Relaxed structures from a DFT study of these cases:
- a Si dangling bond (backed by two N and one O) with added F near the interface of Si2N2O on Si(001)
- a Si dangling bond (backed by two N and one O) near the interface of Si2N2O on Si(001)

They can include metastable forms and reference structures, such as a clean host or a free molecule. Learned potentials proposed many of the starting structures, and made any amorphous part.

A periodic cell (FH7N50O25Si161), relaxed in r2SCAN:
244
Lattice="11.5491 0 0 0 11.5491 0 -0.0578 0.2343 28.0609" pbc="T T T"
O 7.356 7.51 0.144
N 11.325 0.2 0.186
N 3.498 3.342 0.375
Si 9.486 3.908 0.705
Si 6.531 11.472 0.667
Si 1.373 0.329 0.903
Si 5.099 3.703 0.92
Si 5.881 7.643 0.882
Si 1.361 7.767 0.914
Si 9.693 0.093 0.971
Si 10.475 7.816 1.004
Si 2.068 4.026 1.146
Si 1.896 9.806 2.048
Si 5.807 1.804 2.098
Si 9.618 5.867 2.071
Si 5.949 9.649 2.114
Si 9.518 2.058 2.239
Si 5.583 5.71 2.187
Si 9.75 9.681 2.261
Si 1.662 2.086 2.417
Si 1.918 5.981 2.371
Si 7.642 5.809 3.444
Si 3.89 9.753 3.389
Si 3.802 1.911 3.481
Si 7.618 1.981 3.583
Si 11.466 5.772 3.595
Si 7.779 9.614 3.575
Si 0.088 9.745 3.62
Si 11.347 2.038 3.738
Si 3.824 5.922 3.692
Si 3.824 0.043 4.888
Si 3.829 3.872 4.866
Si 7.665 3.928 4.891
Si 7.677 7.697 4.913
Si 11.528 7.76 4.915
Si 3.863 7.888 4.919
Si 7.692 11.577 4.913
Si 11.508 0.074 5.012
Si 11.468 3.942 5.043
Si 5.738 3.928 6.248
Si 1.921 0.067 6.297
Si 5.751 0.053 6.261
Si 1.922 3.885 6.263
Si 9.536 3.928 6.331
Si 9.6 7.742 6.294
Si 1.919 7.776 6.27
Si 5.765 7.792 6.302
Si 9.575 11.59 6.332
Si 5.756 2.002 7.612
Si 1.933 5.815 7.605
Si 5.732 5.831 7.637
Si 1.918 1.992 7.651
Si 9.579 1.989 7.662
Si 9.584 5.83 7.683
Si 1.894 9.688 7.653
Si 5.756 9.711 7.669
Si 9.575 9.669 7.678
Si 3.84 2.014 8.996
Si 7.657 1.998 9.01
Si 11.526 1.992 8.994
Si 0.007 5.787 8.976
Si 3.814 5.803 9.009
Si 7.651 5.823 9.021
Si 3.819 9.698 9.026
Si 7.661 9.713 9.05
Si 11.526 9.68 9.017
Si 0.001 7.707 10.316
Si 3.808 7.729 10.337
Si 7.654 7.753 10.348
Si 3.829 0.113 10.366
Si 7.662 0.11 10.402
Si -0.007 3.89 10.396
Si 3.811 3.898 10.419
Si 7.665 3.894 10.408
Si -0.019 11.632 10.358
Si 9.618 7.714 11.638
Si 1.905 0.149 11.724
Si 1.895 7.739 11.709
Si 5.727 7.712 11.681
Si 9.616 11.641 11.723
Si 5.729 0.116 11.761
Si 1.886 3.888 11.821
Si 5.737 3.872 11.781
Si 9.613 3.88 11.763
Si 9.629 9.642 12.947
Si 1.896 9.727 12.957
Si 5.689 9.654 12.955
Si 1.908 5.849 13.143
Si 5.755 5.811 13.093
Si 9.577 5.841 13.067
Si 5.719 2.001 13.239
Si 9.66 1.967 13.173
Si 1.89 1.986 13.262
Si 7.655 9.504 14.171
Si 3.781 9.692 14.315
Si -0.005 9.819 14.293
Si 11.463 5.984 14.442
Si 7.732 1.903 14.507
Si 3.872 5.823 14.484
Si 7.683 5.772 14.473
Si 3.797 1.986 14.695
Si 11.516 2.009 14.693
Si 7.639 11.323 15.549
Si 7.577 7.736 15.735
Si 3.782 7.814 15.711
Si -0.02 7.996 15.696
Si 7.788 3.845 15.894
Si 0.023 4.133 15.907
Si 3.819 11.434 15.877
Si 3.846 4.032 16.033
Si 11.459 11.484 15.967
Si 9.535 8.214 16.899
Si 5.847 10.692 16.9
Si 1.876 7.895 17.095
Si 5.639 8.182 17.074
Si 9.344 11.099 17.111
Si 9.7 4.518 17.248
Si 5.884 3.668 17.253
Si 1.887 4.713 17.286
Si 1.886 11.114 17.251
O 9.131 1.036 17.847
N 1.723 6.335 18.031
N 1.938 9.464 17.988
N 9.091 9.579 18.036
N 6.076 2.194 18.283
O 1.721 3.536 18.405
O 5.318 7.264 18.431
Si 9.787 6.58 18.517
N 2.071 0.699 18.552
N 6.318 4.705 18.627
Si 6.139 0.481 18.744
H 10.724 3.393 19.071
N 8.273 7.151 19.1
Si 1.944 2.25 19.337
Si 8.783 1.408 19.375
Si 5.512 5.99 19.45
Si 6.655 3.277 19.514
Si 8.304 8.853 19.495
N 4.873 11.161 19.618
Si 1.151 6.551 19.71
N 11.039 7.023 19.657
Si 1.659 9.463 19.697
Si 3.357 0.323 19.753
N 7.497 0.436 19.871
N 8.267 2.988 19.902
H 7.925 6.683 19.936
O 6.819 9.369 19.931
N 3.512 2.036 19.984
N 4.137 5.135 20.031
O 0.068 9.627 19.992
O 10.181 1.221 20.182
N 2.118 7.921 20.349
Si 10.877 2.672 20.403
N 2.47 10.663 20.615
Si 4.184 3.416 20.721
Si 10.852 8.397 20.738
N 0.946 2.531 20.761
N 1.361 5.3 20.797
O 6.281 6.517 20.833
Si 5.545 10.007 20.794
O 5.781 3.153 20.88
N 9.235 8.787 20.946
Si 3.014 5.47 21.274
N 4.733 8.605 21.468
Si 7.542 0.349 21.617
Si 8.556 3.185 21.63
O 10.149 3.55 21.567
Si 1.379 3.849 21.818
Si 3.08 8.151 21.837
N 3.091 3.873 21.9
N 6.06 11.162 22.003
F 7.816 4.495 22.077
Si 5.923 7.467 22.139
O -0.021 8.187 22.194
Si 2.359 10.831 22.304
N 8.784 11.01 22.327
N 8.079 1.793 22.465
N 3.066 6.594 22.534
Si 8.707 9.331 22.493
O 3.615 0.202 22.649
N 7.172 8.529 22.736
O 1.035 11.48 22.889
N 2.568 9.294 22.988
Si 5.117 0.343 23.211
Si 9.239 0.769 23.434
N 5.152 2.054 23.384
H 6.03 2.554 23.444
N 0.819 4.29 23.427
N 5.393 6.413 23.497
N 10.69 1.51 23.584
H 6.785 8.888 23.612
Si 11.094 8.081 23.765
N 9.734 9.132 23.922
Si 0.711 1.131 23.964
N 2.177 2.153 23.963
Si 3.783 5.982 24.016
O 7.952 6.178 23.951
N 10.528 6.508 23.962
Si 3.847 2.606 24.314
Si 11.304 5.095 24.415
N 3.497 4.328 24.459
Si 1.883 3.698 24.685
Si 6.529 5.986 24.656
Si 2.184 9.38 24.654
N 5.343 11.363 24.808
Si 9.218 5.967 24.882
N 0.883 8.219 24.851
N 8.449 11.555 24.9
N 9.86 4.362 25.026
H 1.767 10.709 24.964
H 5.173 10.412 25.108
O 6.563 4.467 25.223
Si 9.185 10.058 25.278
N 3.211 6.79 25.43
O 0.707 0.711 25.583
O 3.451 9.302 25.745
N 0.673 5.527 25.867
Si 1.51 6.983 25.878
O 6.418 7.09 25.858
N 4.12 2.08 25.985
Si 5.401 0.967 26.074
O 8.085 9.176 26.117
N 6.849 1.944 26.16
O 8.931 6.681 26.318
O 10.413 10.505 26.258
Si 8.245 0.953 26.36
N 9.78 1.714 26.393
N 1.639 3.253 26.357
Si 9.755 3.408 26.439
Si 11.006 0.477 26.541
Si 6.87 3.613 26.596
Si 7.704 7.706 26.643
Si 3.544 7.956 26.664
Si 2.936 2.433 27.158
Si 0.787 4.426 27.262
N 8.363 3.878 27.363
N 1.979 7.675 27.401
O 5.436 11.633 27.456
O 5.778 4.237 27.578
N 10.78 3.979 27.693
H 10.024 8.22 27.655
O 2.428 1.022 27.838
O 4.696 8.045 27.762
N 8.123 0.259 28.014
